First-principles data

[DFT (LDA)] triclinic C6H11NO5 (space group P1): computed smallest direct gap = 4.672 eV